[optB88-vdW on rev-vdW-DF2 geometries] clean NiAl(110) surface, ordered monolayer of the thiol C6HF5S (R-SH → RS* + ½ H2, R = pentafluorophenyl) (remark: this kind of calculation missed its lab check): optimal packing density among 2.89, 3.46 and 4.33 (lowest energy per molecule) = 3.46 molecules/nm²
[r2SCAN+rVV10 on rev-vdW-DF2 geometries] bare Rh(111), ordered monolayer of the alkyne C10H18 (R-C≡CH → RCC* + ½ H2, R = octyl) (remark: this kind of calculation missed its lab check): optimal packing density among 4.02, 4.6 and 5.36 (lowest energy per molecule) = 4.02 molecules/nm²